Calculated properties

strontium gold silicide (Sr₂AuSi) [Amm2, No. 38] was studied in r²SCAN, where its imaginary part of the interband dielectric function at 3 eV equals 8.7 and its imaginary part of the interband dielectric function at 5 eV equals 4.7.

Within r²SCAN, ordered Pd₃Sn₀.₇₅Si₀.₂₅ [P4/mmm, No. 123] is found to have an imaginary part of the interband dielectric function at 0.5 eV of 42, an imaginary part of the interband dielectric function at 0.75 eV of 45, an imaginary part of the interband dielectric function at 1 eV of 43, an imaginary part of the interband dielectric function at 1.25 eV of 61, an imaginary part of the interband dielectric function at 1.5 eV of 54 and an imaginary part of the interband dielectric function at 2 eV of 36.